First-principles data

Cs$_2$ZnCl$_4$ in P2$_1$/m, no. 11 by r²SCAN (remark: doubtful: it includes the strain energy of another functional's geometry) → E$_f$ -1.96 eV/atom [experiment: Cs2ZnCl4 (Pnma): formation enthalpy -1340.5 kJ/mol (298.2 K, solution calorimetry)]
Mg$_3$ZnSi$_4$N$_8$ in P1, no. 1 by PET-OMAD-S (machine-learned potential) → E$_f$ -1.21 eV/atom
In$_3$P$_2$As in P3m1, no. 156 by PET-OMat-S (machine-learned potential) → E$_f$ -0.23 eV/atom
Rb2Pd3Te4 in Fddd by PBE → E$_f$ -0.65 eV/atom
Sc$_6$AlIn$_3$N$_{10}$ in Amm2, no. 38 by revPBE (remark: doubtful: it includes the strain energy of another functional's geometry) → E$_f$ -0.95 eV/atom
Cd$_3$HgSTe$_3$ in P3m1, no. 156 by PBEsol → E$_f$ -0.34 eV/atom
BiSbTe3 in P2/m, sheet, 1 layer by r2SCAN+rVV10 (remark: doubtful: it includes the strain energy of another functional's geometry) → E$_f$ -0.14 eV/atom
Ti$_2$Mo$_2$CN in Imm2, no. 44 by PBE → E$_f$ -0.63 eV/atom
Rh$_3$Co$_4$Ru$_5$ in C2, no. 5 by PBEsol → E$_f$ 0.07 eV/atom
Tl$_5$InI$_6$, sheet by r²SCAN (remark: doubtful: it includes the strain energy of another functional's geometry) → E$_f$ -0.77 eV/atom
Cr$_6$Cu$_2$CN in Fm$\bar{3}$m, no. 225 by MACE-MPA-0 (machine-learned potential) → E$_f$ -0.03 eV/atom
hexagonal Pd$_2$Si by PET-MAD-S 1.6 (machine-learned potential) → E$_f$ -0.69 eV/atom [experiment: formation enthalpy -240.2 kJ/mol, or -0.8297 eV/atom]
Cd3GeS4 in R3m by PBEsol → E$_f$ -0.49 eV/atom
BiSbI$_6$ in P312, no. 149, sheet, 1 layer by PBE+D3(BJ) → E$_f$ -0.66 eV/atom
Hf$_2$ZrVN$_4$ in Cmmm, no. 65 by MACE-MPA-0 (machine-learned potential) → E$_f$ -1.58 eV/atom
MnPd$_4$Zn in P2$_1$/m, no. 11 by MACE-MPA-0 (machine-learned potential) (remark: not the ground state) → E$_f$ -0.36 eV/atom